DFT results

At the MACE-MPA-0 (machine-learned potential) level, Mn₃AgN (P4̄m2, tetragonal) (-1.5% biaxial strain in (001), no Poisson relaxation) (remark: doubtful) shows an energy relative to the unstrained cell of 4.746 meV/atom and a mean in-plane stress, positive in tension of -4.248 GPa.
At the DFT (LDA) level, Ta<sub>2</sub>Nb<sub>4</sub>C<sub>3</sub> (C2/m, no. 12) (ordered, space group C2/m, 44% unlike pairs) shows a formation energy of -0.57 eV/atom.